## O on an interstitial site of the asymmetric 48.9° Σ51 grain boundary (1 -4 0)/(-10 -2 7) in bcc Mo, number 102 of 121 candidate sites, most stable first, ranked by a machine-learned force field, solute areal density 0.81 nm⁻²
DFT (r2SCAN) results
remark: not checked against measurements
segregation energy from its most stable site in bulk Mo (negative if bound): -0.55 eV